Calculated properties

At the rev-vdW-DF2 level, a thin film exposing the (11-20) face of calcium gold arsenide CaAuAs (≈11-Å-thick layer with the outermost As substituted by Sb, indices in the ordered crystal's lattice basis) shows a work function Φ of 4.0 eV.
At the DFT (PBEsol) level, the (11-20) surface plane of manganese mercury selenide MnHgSe2 in R-3m (5.0 Å thick film) shows a work function Φ of 5.0 eV.
At the HSE06 hybrid DFT level, a thin film exposing the (001) face of titanium oxide Ti5O2 (around 8 angstroms thick, outermost titanium swapped out for hafnium) shows a work function Φ of 2.9 eV.
According to SOGGA, the (001) surface plane of rocksalt CdO (21.2 Å thick film) (remark: doubtful) has a work function Φ of 4.9 eV.
At the r2SCAN meta-GGA level, the (101) surface plane of barium cobalt arsenide BaCo6As4 in I4/mmm (7.4 Å thick film) (remark: doubtful) shows a work function Φ of 4.3 eV.
According to r2SCAN meta-GGA, the (10-10) surface plane of intermetallic FeCo5 in P-62m (7.4 Å thick film) has a work function Φ of 4.5 eV.
At the HSE06 hybrid DFT level, the (100) surface of TaCoNi2 in I-4m2 (9.1 Å film) shows a work function Φ of 4.3 eV.
According to DFT (PBEsol), a thin film exposing the (100) face of intermetallic BaPtAuBi2 (≈10-Å-thick layer with the outermost Bi substituted by As, indices in the ordered crystal's lattice basis) has a work function Φ of 3.7 eV.
At the DFT (PBEsol) level, the (101) surface plane of intermetallic MgZrAg in P4/nmm (12.6 Å thick film) shows a work function Φ of 3.5 eV.
According to mBEEF, the (0001) surface plane of platinum telluride Pt2Te in P63/mmc (13.0 Å thick film) has a work function Φ of 5.1 eV.
According to HSE06 hybrid DFT, the (101) surface plane of intermetallic Rh4PtGa5 in P4/mmm (8.6 Å thick film) has a work function Φ of 3.8 eV.
According to HSE06 hybrid DFT, the (100) surface plane of intermetallic NbRhPtCu in I-4m2 (7.8 Å thick film) has a work function Φ of 4.5 eV.
At the DFT (PBEsol) level, the (101) surface of Sc4ZrAg5 in P4/mmm (9.9 Å film) shows a work function Φ of 3.6 eV.
At the DFT (PBEsol) level, the (0001) surface plane of tantalum carbide Ta3C2 in R-3c (9.9 Å thick film) shows a work function Φ of 5.1 eV.
According to DFT (PBEsol), the (001) surface plane of intermetallic Au2Cu3 in Immm (14.6 Å thick film) has a work function Φ of 5.0 eV.
At the r²SCAN+SOC level, the (100) surface of MgAg3ZnGa in P21/m (14.8 Å film) shows a work function Φ of 4.1 eV.
At the HSE06 hybrid DFT level, the (100) surface plane of calcium zinc platinum germanide CaZnPtGe2 in I-4m2 (8.3 Å thick film) shows a work function Φ of 4.0 eV.